Calculations on p-type carriers in YInSeS (P-6m2) with HSE06+SOC yield a thermopower at room temperature for a doping level of 1e+18 cm⁻³ of 339 uV/K, a thermopower at room temperature for a doping level of 1e+19 cm⁻³ of 157 uV/K and a thermopower at room temperature for a doping level of 1e+20 cm⁻³ of 44 uV/K. Calculations on p-type carriers in Sr8P5F (I-4) with HSE06+SOC yield a thermopower at room temperature for a doping level of 1e+18 cm⁻³ of 530 uV/K, a thermopower at room temperature for a doping level of 1e+19 cm⁻³ of 336 uV/K, a thermopower at room temperature for a doping level of 1e+20 cm⁻³ of 161 uV/K and a thermopower at room temperature for a doping level of 1e+21 cm⁻³ of 42 uV/K. With HSE06+SOC, we obtain for electron carriers in stage-1 RbC8 a thermopower at room temperature for a doping level of 1e+18 cm⁻³ of -5 uV/K, a thermopower at room temperature for a doping level of 1e+19 cm⁻³ of -5 uV/K, a thermopower at room temperature for a doping level of 1e+20 cm⁻³ of -5 uV/K and a thermopower at room temperature for a doping level of 1e+21 cm⁻³ of -5 uV/K. With HSE06+SOC, we obtain for electron carriers in CdAlAsSe (R3m) a thermopower at room temperature for a doping level of 1e+18 cm⁻³ of -229 uV/K, a thermopower at room temperature for a doping level of 1e+19 cm⁻³ of -79 uV/K and a thermopower at room temperature for a doping level of 1e+20 cm⁻³ of -21 uV/K.